- CdPbSSe (R3m): PET-MAD-S 1.6 (machine-learned potential) formation energy -0.7 eV per atom
- YTe2I2, sheet: DFT (PBEsol) formation energy -1.0 eV per atom
- Rb2Ag2Ti2PN3 (No. 42): PW91 formation energy -0.4 eV per atom
- TiWO5 (No. 38): PW91 (remark: doubtful: it includes the strain energy of another functional's geometry) formation energy -2.6 eV per atom